reaction AlH(N(CH3)2)2* → Al(N(CH3)2)2* + H* on Al-terminated Al3Ta(110)
functional: RPBE//rev-vdW-DF2
remark: this method puts whole depositions too far uphill
ΔE of reaction with adsorbates at infinite separation: 0.70 eV

Te-doped monoclinic ZrO2 (P21/c) with 3.12% of cation sites substituted, stress-free, one quasi-random Zr31TeO64 cell
functional: r²SCAN
remark: not checked against measurements
minimum pseudocubic lattice parameter: 5.164 angstrom
intermediate pseudocubic lattice parameter: 5.227 angstrom
longest cell edge in the pseudocubic setting: 5.346 angstrom